Computed values

* N_Si point defect near the SiO2/Si(001) interface, 1.4 Å into the Si from interface 2, at a site bonded to 4 Si: r²SCAN (remark: one site in one model; shallow levels aren't counted) thermodynamically stable charge state with the Fermi level at the Si valence band maximum 0.00 e, most stable charge state for a Fermi level at the Si conduction-band edge -1 e